Simulation summary

At the PET-OMAD-S (machine-learned potential) level, In2Al4P5Sb (P3m1) shows a ΔEf of -0.34 eV per atom.